Simulation summary

LaCuSe₂ (space group P3m1) by r²SCAN+rVV10 shifted to the HSE06 gap -> computed E_onset − Eg 0.40 eV, threshold energy for direct absorption of 10 per micrometer 2.75 eV, optical absorption coefficient for vertical transitions at a wavelength of 589 nm 0.00 per μm, ideal solar conversion efficiency of a 0.5 micron thick PV cell without phonon-assisted absorption 9.7 %
Na2CoTeO6 (space group Cc) by r²SCAN+U -> n-type DOS effective mass 14 m0, 300 K effective density of conduction-band states NC 1.3e+21 cm⁻³, E(next same-spin CB) − E(lowest CB) 0.00 eV, hole effective mass 26 m0, hole density-of-states effective mass 17 m0, valence band effective density of states Nv at 300 K 1.7e+21 cm⁻³
Sr₂Rh₄Sn₃Bi (space group P4̄m2) by DFT-r2SCAN -> Bi 6s orbital occupancy per atom 1.7, mean energy of the filled bismuth 6s states measured from the Fermi level -11.58 eV, Bi 6p orbital occupancy per atom 3.4, mean energy of the filled bismuth 6p states measured from the Fermi level -3.53 eV
ZrNi₂Rh (space group P4/mmm) by DFT-r2SCAN -> volume per atom 13.7 Å³/atom
Li₃PtRh₃O₈ (space group R3̄m) by DFT-r2SCAN -> atomization energy per atom with SOC 4.49 eV/atom
Sr₃AlP₃ (space group Cmce) by r²SCAN+rVV10 -> Bader partial charge averaged over Sr sites 1.43 e, Bader partial charge averaged over Al sites 2.08 e, Bader partial charge averaged over P sites -2.13 e
Ta₂Ni₃Rh₃ (space group Pmmm) by DFT-r2SCAN -> resistivity × MFP, worst axis 28.2 ×10⁻¹⁶ Ω m²
Ba₄MnN₄ (space group P1̄) by DFT-r2SCAN -> volume per atom 22.6 Å³/atom
Sr₂InBiP (space group P2₁/m) by r²SCAN+rVV10 -> electric field gradient (EFG) Vzz at indium nuclei -12.8 ×10²¹ V/m², EFG asymmetry parameter η at the In site 0.42, magnitude of the In quadrupole coupling constant 240 MHz, highest ν_NQR(In) 39.3 MHz, electric field gradient (EFG) Vzz at bismuth nuclei -41.5 ×10²¹ V/m², EFG asymmetry parameter η at the Bi site 0.07
Ti₅AuSn₃ (space group Ima2) by DFT-r2SCAN -> average Bader volume of Ti 12.4 Å³, average Bader volume of Au 22.5 Å³, average Bader volume of Sn 27.6 Å³
AgCo(SO4)2 (space group P-1) by r²SCAN+U -> ΔHf -1.29 eV/atom
MnPd₃O₆ (space group Cmmm) by r²SCAN+U -> stiffness matrix element C11 331 GPa, stiffness matrix element C12 152 GPa, stiffness matrix element C13 121 GPa, stiffness matrix element C22 348 GPa, stiffness matrix element C23 140 GPa, stiffness matrix element C33 290 GPa
BaAgAuBi₂ (space group P2₁/m) by r²SCAN+rVV10 -> plasma frequency 3.93 eV, root-mean-square Fermi velocity 7.07 ×10⁵ m/s, ρλ 24.6 ×10⁻¹⁶ Ω m², smallest intraband plasma frequency 2.19 eV, maximum plasma frequency 4.57 eV, ρλ product along the best axis 18.5 ×10⁻¹⁶ Ω m²
YZn₈ (space group I4/mmm) by DFT-r2SCAN -> 400–700 nm absorption cross section per volume of a sphere in water in the small-particle limit 9.7 μm²/μm³, 700–1350 nm absorption cross section per volume of a sphere in water in the small-particle limit 2.2 μm²/μm³
NaCu2TaSe4 (space group P-42m) by r²SCAN+rVV10 shifted to the HSE06 gap -> refractive index at 589 nm (E ⊥ c) 2.57, refractive index at 589 nm for light polarized along c 2.29
Ti₄Ni₃Ir (space group R3̄m) by DFT-r2SCAN -> net magnetic moment μ 0.00 μB/atom